DFT results

r2SCAN meta-GGA run on single NbOBr₂ sheet adopting the NbOI₂ crystal structure, in a form with the cell's two metals shifted opposite ways, on its own relaxed lattice (remark: not checked against measurements) finished: relative energy vs. the polar state = 4.72 meV per 8-atom cell